{"formula": "L11 AgSbTe2", "case": "free holes", "xc": "r2SCAN+SOC", "remark": "The undoped crystal's own electrons and holes change the coefficient by 10 μV/K or more up to 10²¹ per cm³ at 300 K, up to 10²¹ at 600 K and up to 10²¹ at 900 K, and the second set's often at heavier doping and lower temperature too. Those values hang on the overlap, and on giving electrons and holes the same relaxation time. r2SCAN can close a real gap. HSE06 gives these bands no gap", "thermopower at 600 K for a doping level of 1e+18 cm⁻³ [μV K⁻¹]": 23, "thermopower at 600 K for a doping level of 1e+19 cm⁻³ [μV K⁻¹]": 24, "thermopower at 600 K for a doping level of 1e+20 cm⁻³ [μV K⁻¹]": 27, "thermopower at 600 K for a doping level of 1e+21 cm⁻³ [μV K⁻¹]": 35}
{"formula": "Sr6YCr(BO3)6", "sg": "R-3", "xc": "r2SCAN+U", "root-mean-square displacement of boron along the c axis at 298 K [Å]": 0.073, "u_rms,⊥c(B, 298 K) [Å]": 0.078, "root-mean-square displacement of oxygen along the c axis at 298 K [Å]": 0.084, "u_rms,⊥c(O, 298 K) [Å]": 0.093}